MoTi2ZrN4 (R3m); DFT (LDA) (remark: doubtful: it includes the strain energy of another functional's geometry); ΔE_f -1.78 eV per atom
rock-salt CdS (Fm-3m), +3.6% biaxial (111) strain at constant perpendicular cell length; PET-MAD-S 1.6 (machine-learned potential); E_strain 27.80 meV/atom; mean in-plane stress (negative in compression) 5.647 GPa